1. conversion of adsorbed MoO2Cl2 and adsorbed SiI3 into adsorbed MoO2Cl and adsorbed SiClI3 on Si-terminated tetragonal MoSi2(112): harmonic transition-state theory on optB88-vdW//rev-vdW-DF2 (remark: the same calculation in rev-vdW-DF2 missed its lab check on barriers; close to its periodic image, so may depend on the cell's size; only an estimate, as no saddle converged) log10(kf/s⁻¹) at 200 °C, per site at unit coverages 0.5, log10(kf/s⁻¹) at 300 °C, per site at unit coverages 2.6, log10(kf/s⁻¹) at 400 °C, per site at unit coverages 4.0
2. *C2H2 + *O → *CHC + *OH on W(110): harmonic transition-state theory on RPBE//rev-vdW-DF2 log10(kf/s⁻¹) at 200 °C, per site at unit coverages -6.5, log10(kf/s⁻¹) at 300 °C, per site at unit coverages -3.1, log10(kf/s⁻¹) at 400 °C, per site at unit coverages -0.6, log10 of the site-normalized backward rate constant in s⁻¹ at unit coverages, 300 °C 8.3
3. decomposition of surface-bound SiC to surface-bound carbon and silicon atoms on aluminum/scandium-terminated Al3Sc(111): harmonic transition-state theory on rev-vdW-DF2 (remark: this method missed its lab check on barriers) base-10 logarithm of the forward reaction rate constant in s⁻¹ at 200 °C 6.6, base-10 logarithm of the forward reaction rate constant in s⁻¹ at 300 °C 7.7, base-10 logarithm of the forward reaction rate constant in s⁻¹ at 400 °C 8.4
4. bond scission of adsorbed SiH2Br2 that gives SiHBr2* and H* on molybdenum (321): harmonic transition-state theory on optB88-vdW//rev-vdW-DF2 (remark: the same calculation in rev-vdW-DF2 missed its lab check on barriers; the path may rise further; it probably has a faster way to split; only an estimate, as no saddle converged; a reactant or product has no intact minimum) base-10 logarithm of the forward reaction rate constant in s⁻¹ at 200 °C 9.7, base-10 logarithm of the forward reaction rate constant in s⁻¹ at 300 °C 10.2, base-10 logarithm of the forward reaction rate constant in s⁻¹ at 400 °C 10.6, log10 of the reactive uptake coefficient per gas-surface collision at T = 300 °C 0.0
5. bond scission of adsorbed CHF3 that gives CF3* and H* on rhodium (111): harmonic transition-state theory on optB88-vdW//rev-vdW-DF2 (remark: the same calculation in rev-vdW-DF2 missed its lab check on barriers) base-10 logarithm of the forward reaction rate constant in s⁻¹ at 200 °C 3.0, base-10 logarithm of the forward reaction rate constant in s⁻¹ at 300 °C 4.6, base-10 logarithm of the forward reaction rate constant in s⁻¹ at 400 °C 5.7, log10 of the site-normalized backward rate constant in s⁻¹ at unit coverages, 300 °C 2.7, log10 of the reactive uptake coefficient per gas-surface collision at T = 300 °C -8.2
6. reaction Ir(CH3C(O)CHC(CH2)O)(acac)* → Ir(acac)* + CH3C(O)CHC(CH2)O* on Si-terminated IrSi(011) (axes b < a < c), acac: acetylacetonate: harmonic transition-state theory on r2SCAN+rVV10//rev-vdW-DF2 (remark: the same calculation in rev-vdW-DF2 missed its lab check on barriers; the barrier may be too low, as DFT didn't follow the whole path; the barrier may be far too high, as the path may not begin at the reactant's lowest pose) base-10 logarithm of the forward reaction rate constant in s⁻¹ at 200 °C 1.2, base-10 logarithm of the forward reaction rate constant in s⁻¹ at 300 °C 3.6, base-10 logarithm of the forward reaction rate constant in s⁻¹ at 400 °C 5.3, log10 of the site-normalized backward rate constant in s⁻¹ at unit coverages, 300 °C -2.9
7. reaction Ru(acac)2(CO)2* → Ru(CH3C(O)CHC(CH2)O)(acac)(CO)2* + H* on Ru(0001) precovered with 7.5 H per nm², 1.59 nm² cell, acac: acetylacetonate: harmonic transition-state theory on rev-vdW-DF2 (remark: this method missed its lab check on clean surfaces' barriers; may be too fast, as any rise to the separated fragments isn't counted) base-10 logarithm of the forward reaction rate constant in s⁻¹ at 200 °C 12.7, base-10 logarithm of the forward reaction rate constant in s⁻¹ at 300 °C 12.8, base-10 logarithm of the forward reaction rate constant in s⁻¹ at 400 °C 12.9
8. reaction TiCpNCl2* + H* → TiCpNCl* + HCl* on N/Ti-terminated TiN(100): harmonic transition-state theory on RPBE//rev-vdW-DF2 (remark: a lower minimum lies just before the saddle; probably too high; only an estimate, as no saddle converged; a reactant or product has no intact minimum) log10(kf/s⁻¹) at 200 °C, per site at unit coverages -4.7, log10(kf/s⁻¹) at 300 °C, per site at unit coverages -1.2, log10(kf/s⁻¹) at 400 °C, per site at unit coverages 1.3